The nearest metal to an H on metal at an O vacancy holding one H (charge -1; with two electrons trapped on metals) in low-density a-InGaZnO4 model with ρ = 5.53 g·cm⁻³ was studied in HSE06 ΔSCF on r2SCAN geometries (remark: not checked against measurements; a learned potential made the glass; some sites may ionize in a larger cell; some sites aren't minima in HSE06; some sites include a lasting rearrangement of the glass; most sites are probably less stable than at charge +1), where its 1σ spread of the Ga 2p core-level binding-energy shift over 15 sites where that atom is Ga equals 0.37 eV.

The nearest metal to an H on metal at interstitial H (charge -1) in amorphous indium-gallium oxide (2:1 In:Ga) was studied in HSE06 ΔSCF on r2SCAN geometries (remark: not checked against measurements; a learned potential made the glass; some sites aren't minima in HSE06; some sites include a lasting rearrangement of the glass; most sites probably have a lower form), where its 1σ spread of the Ga 2p core-level binding-energy shift over 11 sites where that atom is Ga equals 0.22 eV.

Within LAK ΔSCF on r2SCAN geometries, the nearest metal to an H on metal at interstitial H (charge -1) in amorphous phase of In-Ga-Zn-O with 3:1:2 cation stoichiometry (remark: not checked against measurements; a learned potential made the glass; some sites aren't minima in HSE06; some sites include a lasting rearrangement of the glass; most sites probably have a lower form) is found to have a 1σ spread of the Ga 2p core-level binding-energy shift over 5 sites where that atom is Ga of 0.21 eV and a 1σ spread of the Zn 2p core-level binding-energy shift over 13 sites where that atom is Zn of 0.23 eV.

Within HSE06 ΔSCF on r2SCAN geometries, the metal atom (of those within 4 Å) whose 1s level changes most at interstitial H (charge +1) in amorphous phase of In-Ga-Zn-O with 2:1:3 cation stoichiometry (remark: not checked against measurements; a learned potential made the glass; some sites include a lasting rearrangement of the glass) is found to have a 1σ spread of the Ga 2p core-level binding-energy shift over 4 sites where that atom is Ga of 0.22 eV and a 1σ spread of the In 3d core-level binding-energy shift over 12 sites where that atom is In of 0.34 eV.